Task: estimate the DFT (r2SCAN) result for hexagonal nickel silicide Ni3Si (P6_3/mmc).
Answer: DOS within ~0.2 eV of EF 0.583 states/eV per atom

Task: estimate the SOGGA result for monoclinic cesium silver aluminum fluoride CsAgAlF6 (C2).
Answer: DOS within ~0.2 eV of EF 0.709 states/eV per atom

Q: What does DFT-PBEsol give for tetragonal La-Ir-Al compound LaIr5Al2 (I4/mmm)?
A: The DOS within ~0.2 eV of EF is 0.520 states/eV per atom, the Hill shear modulus is 111.3 GPa, the Hill-averaged Young's modulus is 285.2 GPa, the single-crystal elastic constant C11 is 351.3 GPa, the single-crystal elastic constant C12 is 143.8 GPa and the single-crystal elastic constant C13 is 156.6 GPa.

Q: What does r2SCAN+D3(BJ) give for trigonal Pt2ZrS2Se4 (P3m1)?
A: The DOS within ~0.2 eV of EF is 0.116 states/eV per atom.

Q: What does DFT-PBEsol give for Sc2TeSe3 (P-4m2)?
A: The DOS within ~0.2 eV of EF is 0.229 states/eV per atom.

Task: estimate the TASK result for tetragonal Ga2In2BSb5 (I-4m2).
Answer: DOS within ~0.2 eV of EF 0.021 states/eV per atom

Task: estimate the hybrid DFT (HSE06) result for monoclinic Al2InNAs2 (Cm) (at 8 GPa).
Answer: DOS within ~0.2 eV of EF 0.019 states/eV per atom

Q: What does r2SCAN+rVV10 give for trigonal WZrS2Te2 (P3m1) (at 2 GPa)?
A: The DOS within ~0.2 eV of EF is 0.335 states/eV per atom.

Task: estimate the PBEsol+SOC result for tetragonal CeTeCl (P4/nmm).
Answer: DOS within ~0.2 eV of EF 2.833 states/eV per atom, largest on-site spin moment 0.883 μ_B and magnitude of the largest atomic orbital magnetic moment 1.089 μ_B

Q: What does DFT-PBEsol give for Ca3CuAl3Ge2 (P-62m)?
A: The DOS within ~0.2 eV of EF is 0.228 states/eV per atom, the Hill shear modulus is 53.35 GPa, the Hill-averaged Young's modulus is 125.5 GPa, the single-crystal elastic constant C11 is 123.4 GPa, the single-crystal elastic constant C12 is 31.92 GPa and the single-crystal elastic constant C13 is 34.58 GPa.

Q: What does DFT (LDA) give for hexagonal GaW4GeC2 (P-6m2) (same cell size and shape as V4GaGeC2)?
A: The DOS within ~0.2 eV of EF is 0.466 states/eV per atom.

Task: estimate the hybrid DFT (HSE06) result for YNi3Zn2 (P6/mmm) (on the lattice of YNi3Cu2).
Answer: DOS within ~0.2 eV of EF 0.406 states/eV per atom and largest on-site spin moment 0.021 μ_B

Q: What does DFT-PBEsol give for tetragonal Nb-Rh-Ga compound NbRh3Ga2 (P4/mmm) (same cell size and shape as VRh3Ga2)?
A: The DOS within ~0.2 eV of EF is 0.308 states/eV per atom.

Q: What does hybrid DFT (HSE06) give for Ti2AlC (R3m)?
A: The DOS within ~0.2 eV of EF is 0.250 states/eV per atom and the average Fermi velocity is 5.498 10⁵ m/s.

Task: estimate the hybrid DFT (HSE06) result for tetragonal Co-Cu-Al compound CoCuAl (I4mm) (under uniaxial strain of -1.2% in the [110] direction).
Answer: DOS within ~0.2 eV of EF 0.285 states/eV per atom and average Fermi velocity 7.009 10⁵ m/s

Task: estimate the AM05 result for B20 AlPt (under uniaxial strain of +3.6% in the [111] direction).
Answer: DOS within ~0.2 eV of EF 0.209 states/eV per atom, energy relative to the unstrained structure 11.34 meV per atom and uniaxial tensile stress (negative in compression) 6.933 GPa

Task: estimate the DFT (r2SCAN) result for monoclinic VTiGeSi3 (C2).
Answer: DOS within ~0.2 eV of EF 0.315 states/eV per atom, polarization-averaged intraband plasma energy 3.897 eV and ρ × λ (directional average) 19.05 10⁻¹⁶ Ω m²

Q: What does DFT-PBEsol give for orthorhombic Ca-Al compound CaAl (Cmcm) (same cell size and shape as SrAl)?
A: The DOS within ~0.2 eV of EF is 0.701 states/eV per atom and the average Fermi velocity is 4.266 10⁵ m/s.

Task: estimate the hybrid DFT (HSE06) result for hexagonal Hf-Zr compound HfZr2 (P6/mmm).
Answer: DOS within ~0.2 eV of EF 0.512 states/eV per atom and average Fermi velocity 3.688 10⁵ m/s

Q: What does r2SCAN+rVV10 give for B2 MnNi (Pm-3m) (under uniaxial strain of +3% in the [111] direction)?
A: The DOS within ~0.2 eV of EF is 0.529 states/eV per atom, the average Fermi velocity is 4.213 10⁵ m/s, the spin polarization near EF is -39.49 %, the largest on-site spin moment is 3.875 μ_B, the energy relative to the unstrained structure is 9.821 meV per atom and the uniaxial tensile stress (negative in compression) is 8.305 GPa.

Q: What does BLYP give for Ti3Cu2 (I4/mmm)?
A: The DOS within ~0.2 eV of EF is 1.153 states/eV per atom.

Q: What does SOGGA give for tetragonal Y-Hf-Ga compound YHfGa6 (P4/mmm) (remark: doubtful)?
A: The DOS within ~0.2 eV of EF is 0.258 states/eV per atom.

Task: estimate the DFT (LDA) result for tetragonal Ru-Zn compound Ru3Zn (P4/mmm).
Answer: DOS within ~0.2 eV of EF 1.142 states/eV per atom and average Fermi velocity 3.808 10⁵ m/s

Task: estimate the DFT-PBEsol result for monoclinic Cu-Pd-In compound CuPdIn (C2/m).
Answer: DOS within ~0.2 eV of EF 0.395 states/eV per atom, Hill shear modulus 34.48 GPa, Hill-averaged Young's modulus 95.49 GPa, polarization-averaged intraband plasma energy 7.215 eV, ρ × λ (directional average) 8.679 10⁻¹⁶ Ω m² and Poisson's ratio (Voigt–Reuss–Hill average) 0.385

Q: What does DFT-PBEsol give for NbCu3 (P4/mmm)?
A: The DOS within ~0.2 eV of EF is 0.530 states/eV per atom, the average Fermi velocity is 5.243 10⁵ m/s, the Hill shear modulus is 60.70 GPa, the Hill-averaged Young's modulus is 162.7 GPa, the single-crystal elastic constant C11 is 256.2 GPa and the single-crystal elastic constant C12 is 112.4 GPa.

Q: What does DFT (r2SCAN) give for orthorhombic niobium zirconium titanium nitride NbZrTi2N4 (Pmm2)?
A: The DOS within ~0.2 eV of EF is 0.446 states/eV per atom.

Task: estimate the OFR2 result for orthorhombic Ca-Mg-Al compound CaMgAl (Imma).
Answer: DOS within ~0.2 eV of EF 0.564 states/eV per atom

Task: estimate the LAK result for Heusler InPd2Mn ((001) in-plane biaxial strain of +0.75%).
Answer: DOS within ~0.2 eV of EF 0.397 states/eV per atom, average Fermi velocity 8.748 10⁵ m/s, spin polarization near EF -17.14 % and largest on-site spin moment 4.193 μ_B
Experiment gives unstrained InPd2Mn (cubic, Fm-3m) an ordered moment of 4.3 μB (for Mn, 4.2 K).

Q: What does hybrid DFT (HSE06) give for tetragonal Ti-Ir-Au compound TiIr2Au (P4/mmm) (same cell size and shape as TiIr2Cu)?
A: The DOS within ~0.2 eV of EF is 0.453 states/eV per atom and the average Fermi velocity is 5.169 10⁵ m/s.

Task: estimate the hybrid DFT (HSE06) result for orthorhombic Ti-Pd compound Ti5Pd (Cmmm) (under uniaxial strain of +2% in the [100] direction).
Answer: DOS within ~0.2 eV of EF 0.868 states/eV per atom, energy relative to the unstrained structure 2.498 meV per atom and uniaxial tensile stress (negative in compression) 2.753 GPa

Q: What does AM05 give for tetragonal Ti-Pt compound TiPt3 (I4/mmm)?
A: The DOS within ~0.2 eV of EF is 0.609 states/eV per atom and the average Fermi velocity is 3.425 10⁵ m/s.

Q: What does MN15-L give for orthorhombic ordered Ga0.5Al1.5NBi (Cmm2)?
A: The DOS within ~0.2 eV of EF is 0.216 states/eV per atom.